crystal  system  functional  remark  transition-state energy relative to that on the clean surface, both referenced to the gas phase [eV]
reaction Mo(CH2CHCH2)Cp(CO)2* → MoCp(CO)2* + CH2CHCH2* on Mo(110) precovered with 1.7 CH2CHCH2 per nm²  periodic surface cell of 1.75 square nanometres  optB88-vdW//rev-vdW-DF2  the same calculation in rev-vdW-DF2 missed its lab check on clean surfaces' barriers; the clean surface's value is doubtful  0.37
conversion of adsorbed N2H4 to 2 NH2 adsorbates on acac/Ru(0001) at a surface ligand density of 2.5 nm⁻²  1.59 nm² cell, acac: acetylacetonate  rev-vdW-DF2  this method missed its lab check on clean surfaces' barriers; the clean surface's cell may differ in width  -0.16
Rh(CH2CHCH2)* decomposition to Rh* + CH2CHCH2* on Rh(111) in the presence of 11.9 preadsorbed O per nm²  periodic surface cell of 1.01 square nanometres  rev-vdW-DF2  this method missed its lab check on clean surfaces' barriers; the barrier may be too high, as the path starts above the reactants' lowest state; the layer rearranges into a higher form than its reference, and a lower one may exist  2.20
Si3H8* → SiH3SiH2SiH2* + H* on O-precovered, Si-terminated tetragonal MoSi2(112) (12.1 O/nm²)  periodic surface cell of 1.24 square nanometres  optB88-vdW//rev-vdW-DF2  the same calculation in rev-vdW-DF2 missed its lab check on clean surfaces' barriers; the layer has a lower arrangement that the search missed; the surface itself rearranges; may include a further rebuilding of the surface; the saddle is mainly another motion than the bond's breaking; it binds differently on the clean surface  0.23